Simulation summary

r²SCAN gives cubic Na6O(PO4)Br (F-43m, #216) an n-type DOS effective mass of 0.44 m_0, an effective DOS Nc (T = 300 K) of 7.4e+18 cm^-3, an E_CB2 − E_CB1 of 2.88 eV, a density-of-states mass md* for holes of 50 m_0, a hole effective density of states (Nv) at 300 K of 8.9e+21 cm^-3 and an energy offset between the first and second valence bands of 0.00 eV.
r²SCAN+U gives triclinic lanthanum iron gallium oxide (La4FeGa3O12) (P-1, #2) an n-type DOS effective mass of 16 m_0, an effective DOS Nc (T = 300 K) of 1.6e+21 cm^-3, an energy separation to the next conduction band of the same spin of 0.01 eV, an effective mass of holes of 2.8 m_0, a density-of-states mass md* for holes of 4.8 m_0 and a hole effective density of states (Nv) at 300 K of 2.7e+20 cm^-3.
r²SCAN gives tetragonal CaAgAsO4 (I-4, #82) an n-type DOS effective mass of 0.50 m_0, an effective DOS Nc (T = 300 K) of 8.9e+18 cm^-3, an E_CB2 − E_CB1 of 4.00 eV, an effective mass of holes of 6.4 m_0, a density-of-states mass md* for holes of 5.5 m_0 and a hole effective density of states (Nv) at 300 K of 3.3e+20 cm^-3.
r²SCAN+U+rVV10 predicts that monoclinic K2Mo2O5(C2O4)2·2H2O (P21/c, #14) has an n-type DOS effective mass of 14 m_0, an effective DOS Nc (T = 300 K) of 1.3e+21 cm^-3, an E_CB2 − E_CB1 of 0.00 eV, an effective mass of holes of 21 m_0, a density-of-states mass md* for holes of 21 m_0 and a hole effective density of states (Nv) at 300 K of 2.4e+21 cm^-3.
r²SCAN+U gives orthorhombic K2Mn3(SO4)3(OH)2·2H2O (Cmc21, #36) an n-type DOS effective mass of 0.34 m_0, an effective DOS Nc (T = 300 K) of 5e+18 cm^-3, an energy separation to the next conduction band of the same spin of 0.98 eV, a separation between Ec↑ and Ec↓ of 0.12 eV, an effective mass of holes of 26 m_0 and a density-of-states mass md* for holes of 11 m_0.
r²SCAN+U gives triclinic Mn(SO4)F (P-1, #2) an n-type DOS effective mass of 6.5 m_0, an effective DOS Nc (T = 300 K) of 4.1e+20 cm^-3, an energy separation to the next conduction band of the same spin of 0.47 eV, a separation between Ec↑ and Ec↓ of 2.32 eV, an effective mass of holes of 5.2 m_0 and a density-of-states mass md* for holes of 6.4 m_0.
r²SCAN+U gives rhombohedral LaFe3(BO3)4 (R32, #155) an n-type DOS effective mass of 22 m_0, an effective DOS Nc (T = 300 K) of 2.7e+21 cm^-3, an energy separation to the next conduction band of the same spin of 0.01 eV, an effective mass of holes of 3.0 m_0, a density-of-states mass md* for holes of 3.0 m_0 and a hole effective density of states (Nv) at 300 K of 1.3e+20 cm^-3.
r²SCAN gives monoclinic RbCO2F (P21/m, #11) an n-type DOS effective mass of 0.64 m_0, an effective DOS Nc (T = 300 K) of 1.3e+19 cm^-3, an E_CB2 − E_CB1 of 1.03 eV, an effective mass of holes of 9.8 m_0, a density-of-states mass md* for holes of 12 m_0 and a hole effective density of states (Nv) at 300 K of 1e+21 cm^-3.